DFT results

According to PET-OMat-S (machine-learned potential), Zn₂Cd₄Se₅Te (P3m1) (under an applied pressure of 0.5 GPa) (remark: without LO-TO splitting) has a maximum zone-center phonon frequency (no LO-TO splitting) of 210 1/cm.
At the r2SCAN level, Sr2SnO4 (Cmce) shows a unit cell dimension a of 5.717 Å, a b of 12.54 Å, a cell length c of 5.807 Å, a crystallographic density D_x of 5.713 g cm⁻³, an avg. NN distance r_NN of 2.155 Å and an average distance between Sn and its 6 nearest neighbours of 2.052 Å.
According to HSE06, ScFrS₂ (P6₃/mmc) has an electron effective mass of 0.49 m₀.
At the HSE06 level, In3Al4P7 (R3m) (+3.6% uniaxial strain along [1-100], other dimensions held) shows a calculated minimum direct energy gap of 2.276 eV.
According to PET-OMat-S (machine-learned potential), InGa₄AsBi₄ (R3m) has a compression modulus of 35 GPa.
At the PET-OMat-S (machine-learned potential) level, Rb₂AsBr₅ (I4mm) shows a volume of 39.4 Å^3/atom.
According to optPBE-vdW, NiSiGe (F-43m) has a θ_D^el of 323.4 K.
At the PBEsol level, FeMn₂Ti₃ (P4/mmm) ((001) biaxial strain, ε = +3%) shows a unit cell dimension a of 3.021 Å, a cell length c of 8.660 Å, a crystallographic density D_x of 6.500 g cm⁻³, an avg. NN distance r_NN of 2.577 Å, a shortest bond length from Fe to its first coordination sphere of 2.578 Å and a distance from iron to the furthest atom in its first coordination sphere of 2.578 Å.
At the r2SCAN level, PdCo₄Pt (P2/m) shows a volume of 12.5 Å^3/atom.
At the PBEsol+SOC level, Tl₃ClBr₂ (P3̄m1) (remark: doubtful) shows an electron effective mass of 0.29 m₀.
At the PBEsol level, BiInAg₂Cl₆ (R3) shows a C13 of 25.52 GPa, a C33 of 33.70 GPa, a C44 of 4.15 GPa, a ν_VRH of 0.436, a polycrystalline longitudinal sound velocity of 2.732 km s⁻¹ and a transverse acoustic velocity v_T in polycrystalline form of 0.920 km s⁻¹.
At the SevenNet-0 (machine-learned potential) level, AlZnNi (P4₂/mmc) shows a C44 of 36.15 GPa, a ν_VRH of 0.356, a polycrystalline longitudinal sound velocity of 5.192 km s⁻¹, a transverse acoustic velocity v_T in polycrystalline form of 2.455 km s⁻¹ and a θ_D^el of 333.4 K.